DFT results

Task: estimate the r2SCAN0 result for HfPbO₄ (#113) (lattice parameters set to HfSnO₄ values).
Answer: calculated E_g^dir 4.268 eV

Task: estimate the TPSSh result for ordered RuAl₀.₇₅In₂.₂₅ (#1) (+2.4% (001) biaxial strain).
Answer: calculated E_g^dir 0.912 eV